DFT results

Task: estimate the PBEsol result for the F6FeNaSr (120) surface in #19.
Answer: E_vac − E_VBM 6.29 eV

Task: estimate the r²SCAN result for the Ge3Mg2O8 (100) surface in #12.
Answer: E_vac − E_VBM 5.59 eV

Q: What does r²SCAN give for the ordered Cd0.25Zn0.75Se (102) surface in #121?
A: The E_vac − E_VBM is 5.94 eV.

Q: What does r²SCAN give for the GeIn4S4 (111) surface in #205?
A: The E_vac − E_VBM is 5.65 eV.

Task: estimate the r2SCAN+rVV10 result for the (112) surface of ZnBeTe2 in P-4m2.
Answer: E_vac − E_VBM 5.45 eV

Task: estimate the r²SCAN result for the (11-1) surface of LuRuO4 in P21/c.
Answer: E_vac − E_VBM 6.04 eV

Task: estimate the r²SCAN result for the BaLi2S4Sn (100) surface in #121.
Answer: E_vac − E_VBM 6.52 eV

Q: What does r²SCAN give for the (001) surface of CsK3Li12Si4O16 in I4/m?
A: The E_vac − E_VBM is 4.63 eV.

Q: What does r²SCAN give for the Bi4Cu3LiO32W8 (013) surface in #2?
A: The E_vac − E_VBM is 5.57 eV.

Q: What does r2SCAN+rVV10 give for the Ag5Ba2LaS6 (31-1) surface in #12?
A: The E_vac − E_VBM is 4.67 eV.

Task: estimate the r²SCAN result for the Li2O7Ti3 (001) surface in #11.
Answer: E_vac − E_VBM 7.31 eV

Task: estimate the r²SCAN result for the AlSeSi (0001) surface in #166.
Answer: E_vac − E_VBM 5.23 eV

Q: What does r²SCAN give for the chalcopyrite In0.5Al0.5As (110) surface?
A: The E_vac − E_VBM is 5.40 eV.

Task: estimate the r²SCAN result for the GeO4Ti (110) surface in #113.
Answer: E_vac − E_VBM 7.99 eV

Q: What does r2SCAN+rVV10 give for the Se3Zr (001) surface in #11?
A: The E_vac − E_VBM is 5.63 eV.

Q: What does r2SCAN+rVV10 give for the AgGa5Te8 (001) surface in #111?
A: The E_vac − E_VBM is 4.70 eV.